With DFT-r2SCAN, we obtain for a MoPt₄(100) slab [#87] (15.5 Å film) a work function of 5.25 eV. Calculations on the (11-20) surface of CrMo2CN2 [P-6m2] (7.0 Å film) with DFT-PBEsol yield a work function of 4.46 eV. With DFT-r2SCAN, we obtain for the (11-20) surface of FeCN2 [P63/mmc] (7.6 Å film) (remark: not the ground state; doubtful: the run may have ended in a false, metastable or unconverged electronic or spin state) a work function of 4.05 eV. Calculations on a TiNb₄(110) slab [#12] (13.0 Å film) with DFT-PBEsol yield a work function of 4.12 eV. Calculations on a TiAl₅(010) slab [#65] (12.5 Å film) with DFT (LDA) yield a work function of 4.45 eV. With DFT-r2SCAN, we obtain for a hexagonal close-packed barium(10-10) slab (11.3 Å film) a work function of 2.33 eV. In the lab, Ba (phase not stated) shows a work function of 2.52 eV (approximate, surface-state dependent, photoelectric effect). With DFT-PBEsol, we obtain for a ZrIrAs(10-10) slab [#189] (17.0 Å film) a work function of 3.72 eV. With DFT-PBEsol, we obtain for a UCu₂Si₂(100) slab [#139] (7.8 Å film) a work function of 4.08 eV. With DFT-r2SCAN, we obtain for a SrCa₂Au(010) slab [#62] (14.9 Å film) a work function of 2.72 eV. Calculations on a SrRhGa₃(100) slab [#107] (8.7 Å film) with rev-vdW-DF2 yield a work function of 3.53 eV. With r2SCAN+rVV10, we obtain for a RuPt(11-20) slab [#166] (8.1 Å film) a work function of 5.10 eV. With DFT-r2SCAN, we obtain for a CeAgAs₂(100) slab [#129] (6.1 Å film) a work function of 3.93 eV. With MGGAC, we obtain for a MgSc₂Hf(110) slab [#123] (6.8 Å film) a work function of 3.41 eV. Calculations on a Mo₂IrNiGe₂(001) slab [#115] (12.6 Å film) with r2SCAN+rVV10 yield a work function of 4.20 eV. With DFT-PBEsol, we obtain for an iron diantimonide(010) slab [#58] (9.6 Å film) a work function of 4.69 eV. Calculations on a Mn₂AlSi(110) slab [#123] (6.1 Å film) with DFT-HSE06 yield a work function of 4.45 eV.